Calculated properties

The (V(O)–In(Sn)) defect complex in alpha-stannous oxide (in the q = +1 charge state) was studied in r²SCAN (remark: such values missed their lab check, which had only other elements), where its initial-state Sn 3d BE shift vs. the perfect crystal (avg. of 2 atoms, 3.0 Å from defect center) equals 0.33 eV, its Sn 3d EB(defective) − EB(pristine) in the initial-state picture for an atom 3.1 Å from the defect centre equals 0.31 eV, its tin 3d initial-state chemical shift in binding energy, referenced to the perfect lattice and averaged over the 2 atoms in the lower-valued of 2 distinct sets lying 3.8 Å from the centre of the defect equals 0.04 eV, its initial-state Sn 3d core-level binding energy shift relative to the pristine crystal, averaged over 2 atoms at 3.8 Å from the defect center (higher value of 2 inequivalent site types at that distance) equals 0.12 eV, its initial-state Sn 3d BE shift vs. the perfect crystal (avg. of 2 atoms, 4.6 Å from defect center) equals 0.15 eV and its Sn 3d binding energy shift from the defect-free crystal in the initial-state approximation, for one atom 4.8 Å from the defect centre (lower value of 2 site types at this distance) equals 0.04 eV.
(CH3)3CNH2(a) → CH3C(CH2)(CH3)NH2(a) + H(a) on Ru(0001) precovered with 1.3 2,4-dimethylpentadienyl/nm² (1.59 nm² cell, dmpd: 2,4-dimethylpentadienyl) was studied in harmonic transition-state theory on RPBE//rev-vdW-DF2 (remark: any barrier to entering the layer is left out; may be too fast, as any rise to the separated fragments isn't counted), where its log10 of the reactive sticking coefficient at 300 °C, neglecting site blocking by the layer equals -12.1.
diffusion of the pair of substitutional Cl and a vacancy on N sites along the (10-12) twin boundary in WC-type TaN was studied in RPBE (remark: not checked against measurements), where its diffusion barrier along [1-210] equals 3.03 eV and its diffusion barrier along [10-1-1] equals 4.66 eV.
Within r²SCAN with half a core hole, an O atom (neighbours Ga at 1.88 Å (which has 4 O), Ga at 1.90 Å (4 O), Ga at 1.94 Å (4 O)) in amorphous ternary oxide containing gallium and zinc in a mole ratio of 2 to 1 (no defects, quench #6, broadening = 1 eV, energy calibrated to expt. ZnO peak) (remark: such values missed their lab check; a learned potential made the glass) is found to have an O K-edge absorption onset at a cross section of 0.25 Mb of 533.34 eV, a centroid energy of the O K-edge absorption spectrum between 528 and 548 eV of 538.98 eV and an oxygen K-shell absorption peak energy Ep (only peak) of 537.6 eV.
The (Li(Ga)–Al(Ga)) defect complex in beta-gallia (charge -1, spin 1/2, on the Ga site with 4 O at a mean 1.84 Å and the Ga site with 6 O at a mean 2.00 Å, about C1 symmetry, nucleus: O with 2 Ga at 2.01 Å and 1 Li at 2.05 Å, with the most spin) was studied in HSE, where its ¹⁷O HFC principal value Aii (lowest in magnitude) equals 85.3 MHz, its ¹⁷O principal hyperfine coupling constant (middle by magnitude) equals 87.8 MHz, its ¹⁷O A-tensor eigenvalue of largest magnitude equals -316 MHz and its core-polarization contribution to the ¹⁷O isotropic hyperfine coupling constant equals 115 MHz.
The band of the symmetric stretch of H bonded to Mo and Si (mixed with the antisymmetric stretch of H bonded to Mo and Si; one mode per cell) at the reacting site after the step SiH2Cl* → SiH2* + Cl* (earlier: SiH2Cl2 dissociates at its bond to Cl) on bare Mo(110) (1.1 nm² cell) was studied in rev-vdW-DF2 (remark: not checked against measurements; the product may have lower forms), where its surface-normal component of the infrared intensity per cell equals 8.2 km/mol.
Within LAK on r²SCAN geometries, an O atom (bonded to 1 Ga and 3 Zn; 2.68 Å from the defect) at interstitial H (charge -1; as a hydroxyl; nearest metals Ga at 2.4 Å, Zn at 2.6 Å, Zn at 2.7 Å, Zn at 2.8 Å and Zn at 2.8 Å) in amorphous Ga-Zn oxide (Ga:Zn = 1:5) (remark: such values missed their lab check; a learned potential made the glass; metals trap two of the electrons, and in HSE06 such forms are almost never as stable as charge +1; includes a lasting rearrangement of the glass) is found to have a ¹⁷O quadrupolar coupling constant C_Q of 1.47 MHz.
Ga on Ru's site in amorphous Ru46W28N26 (mean over sites) was studied in r²SCAN (remark: not checked against measurements; a learned potential made the glass; only 2 sites gave a value), where its substitution energy with bulk Ga and bulk Ru as reference states equals -0.40 eV.
Within r²SCAN, cleavage along a (111) plane decorated with H interstitials in cubic Rh (metallic rhodium) in #225 (1 H per 2 primitive in-plane unit cells (planar density 8.0 × 10¹⁴ cm⁻²), electrically neutral cell, cleaved between layers initially 2.19 Å apart, H on the relaxed fracture surface) is found to have a WF (of the face with H) of 5.2 eV.
bulk SiGe (F-43m) in which Mn substitutes for 6.25% of the Si (N_Mn = 1.5×10²¹ cm⁻³) (ordered alloy supercell, periodic charge-neutral doping, pristine r2SCAN lattice constants, SOC not included) was studied in HSE06 on r²SCAN geometries (remark: not checked against measurements; its carriers are neither clearly free nor bound), where its L-valley energy relative to the conduction band minimum in the undoped host equals 0.426 eV.
Within r²SCAN + T-matrix, Sn on C's site in 4H-SiC in P63mc (4H polytype, hexagonal (h) C site, neutral) (remark: not checked against measurements) is found to have a lowest resonant phonon-scattering frequency, sharp or broad, from the scattering phase shifts of 4.1 THz.
Cleavage along the (10-11) plane of hexagonal ZrB2 (zirconium boride) in #191 (AlB2-type, cut at an interlayer spacing of 1.45 Å, symmetric B termination) was studied in r²SCAN, where its energy per unit area to pull the two half-crystals rigidly apart by 0.15 Å equals 0.222 J/m2, its energy per unit area to pull the two half-crystals rigidly apart by 0.3 Å equals 0.747 J/m2, its energy per unit area to pull the two half-crystals rigidly apart by 0.45 Å equals 1.420 J/m2, its energy per unit area to pull the two half-crystals rigidly apart by 0.53 Å equals 1.812 J/m2, its energy per unit area to pull the two half-crystals rigidly apart by 0.6 Å equals 2.147 J/m2 and its energy per unit area to pull the two half-crystals rigidly apart by 0.8 Å equals 3.066 J/m2.